{"formula": "PbGe7O16", "sg": "#3", "case": "(10-1) face", "xc": "r²SCAN", "remark": "may be polar", "surface energy [J/m2]": 0.8}
{"formula": "Ca2CO4", "sg": "#62", "case": "(102) face", "xc": "r²SCAN", "surface energy [J/m2]": 0.8}
{"formula": "Zr3SiC", "sg": "Cmcm", "case": "(001) surface", "xc": "r²SCAN", "surface energy [J/m2]": 2.2}
{"formula": "NaAlSi2C3", "sg": "#131", "case": "(112) face", "xc": "r²SCAN", "surface energy [J/m2]": 1.1}